Computed values

Q: What does r2SCAN give for rhombohedral EuFGe (R-3m, rhombohedral) (remark: the magnetic order is undecided)?
A: The largest atomic magnetic moment is 6.72 Bohr magnetons, the saturation magnetization is 0.00 T, the absolute DOS spin polarization at EF is 0.0 % and the energy of the lowest non-ferromagnetic order relative to the ferromagnetic state is -0.4 meV per magnetic atom.

Task: estimate the r2SCAN result for M-fergusonite NbO4Sm.
Answer: theoretical density 6.55 g/cm³ and energy above the convex hull of competing phases -123 meV/atom

Task: estimate the PBE result for orthorhombic AlGeLa2 (Amm2, orthorhombic).
Answer: volume per atom 28.0 Å^3/atom

Q: What does effective-mass theory with HSE06 parameters and dopant level, in ionisation statistics give for Ge-doped GaAs (2×10¹³ cm⁻³) under +0.6% strain?
A: The temperature at which carriers freeze out is 36.3 K.

Task: estimate the r2SCAN result for KYO2 (R-3m).
Answer: optical dielectric constant calculated with r2SCAN 3.34

Task: estimate the r2SCAN+rVV10 result for triclinic Br6CsCu2Sc (P-1, triclinic).
Answer: volume per atom 30.1 Å^3/atom

Q: What does r2SCAN give for LiLaSb (I4/mmm)?
A: The theoretical bandgap is 0.00 eV.

Q: What does RPBE give for the (100) surface of NdRhSn3 (I4mm)?
A: The E_ads(H) from RPBE is -0.19 eV, the E_ads of CH3 (RPBE) is 1.11 eV and the E_ads(H) − E_ads(CH3) (RPBE) is -1.30 eV.